r2SCAN meta-GGA run on pyrite-type IrO2 finished: density of states within about 0.4 eV of the Fermi level = 0.623 states/eV per atom
GAM run on BaPd5 (P6/mmm) finished: density of states within about 0.4 eV of the Fermi level = 0.883 states/eV per atom